## [Ta(O2)2(OH)2(H2O)]- (solvent: water), distorted pentagonal bipyramidal, singlet, ligand bound by 4 O; ligand, in any protonation state: peroxide
B3LYP-D4/C-PCM with no outer waters results
r(O–H) for the most positive H: 0.971 Å
zero-point energy (ZPE): 158.7 kJ/mol
coordination number of tantalum: 7

## [Al(C3H5O3)(H2O)4]²⁺ complex in water, octahedral, singlet, ligand bound by 1 alcohol OH and 1 carboxyl O, protonated at coordinated alcohol O; ligand, in any protonation state: L-lactate
B3LYP-D4/C-PCM with no outer waters results
r(O–H) for the most positive H: 0.973 Å
zero-point energy (ZPE): 491.2 kJ/mol
coordination number of aluminum: 6

## aqueous [Cu(C2H3N)(H2O)3]⁺, distorted tetrahedral, singlet, ligand bound by 1 N; ligand, in any protonation state: acetonitrile
B3LYP-D4/C-PCM with no outer waters results
r(O–H) for the most positive H: 0.970 Å
zero-point energy (ZPE): 308.4 kJ/mol
coordination number of copper: 4

## aqueous [Sb(C2H3O2)(OH)3]⁻, seesaw, singlet, ligand bound by 1 carboxyl O; ligand, in any protonation state: acetate
B3LYP-D4/C-PCM with no outer waters results
r(O–H) for the most positive H: 0.972 Å
zero-point energy (ZPE): 232.9 kJ/mol
coordination number of antimony: 4

## [PtCl5(OH)]²⁻ anion in water, singlet with an octahedral ligand arrangement
B3LYP-D4/C-PCM with no outer waters results
r(O–H) for the most positive H: 0.971 Å
zero-point energy (ZPE): 50.1 kJ/mol
coordination number of platinum: 6

## aqueous [Ta(C2H4O2)(OH)3(H2O)], distorted octahedral, singlet, ligand bound by 2 alcohol O; ligand, in any protonation state: ethylene glycol
B3LYP-D4/C-PCM with no outer waters results
r(O–H) for the most positive H: 0.971 Å
zero-point energy (ZPE): 330.5 kJ/mol
coordination number of tantalum: 6

## aqueous [TiOCl2(H2O)3] complex, S = 0 state in a distorted octahedral environment
B3LYP-D4/C-PCM with no outer waters results
remark: a structure keeps a stray imaginary mode
r(O–H) for the most positive H: 0.971 Å
zero-point energy (ZPE): 208.1 kJ/mol
coordination number of titanium: 6

## [Ca(C6H5O7)(H2O)5]- (solvent: water), dodecahedral, singlet, ligand bound by 1 alcohol OH and 2 carboxyl O, protonated at coordinated alcohol O; ligand, in any protonation state: citrate
B3LYP-D4/C-PCM with no outer waters results
r(O–H) for the most positive H: 0.970 Å
zero-point energy (ZPE): 622.0 kJ/mol
coordination number of calcium: 8

## [Fe(CH5N)(H2O)5]³⁺(aq), octahedral, sextet, ligand bound by 1 amine N; ligand, in any protonation state: methylamine
B3LYP-D4/C-PCM with no outer waters results
r(O–H) for the most positive H: 0.974 Å
zero-point energy (ZPE): 501.1 kJ/mol
coordination number of iron: 6

## [Cu(C2H5O7P2)(H2O)4]- (solvent: water), distorted square pyramidal, doublet, ligand bound by 1 phosphoryl O, protonated at alcohol O and phosphoryl O; ligand, in any protonation state: 1-hydroxyethane-1,1-diphosphonate
B3LYP-D4/C-PCM with no outer waters results
r(O–H) for the most positive H: 0.972 Å
zero-point energy (ZPE): 515.8 kJ/mol
coordination number of copper: 5

## aqueous [Cu(NCS)(H2O)5]⁺, octahedral, doublet, ligand bound by 1 N; ligand, in any protonation state: thiocyanate
B3LYP-D4/C-PCM with no outer waters results
r(O–H) for the most positive H: 0.972 Å
zero-point energy (ZPE): 345.3 kJ/mol
coordination number of copper: 6

## [Ge(HO2)2(OH)4]²⁻ anion in water, octahedral, singlet, ligand bound by 2 O, protonated at O ×2; ligand, in any protonation state: peroxide
B3LYP-D4/C-PCM with no outer waters results
r(O–H) for the most positive H: 0.969 Å
zero-point energy (ZPE): 229.9 kJ/mol
coordination number of germanium: 6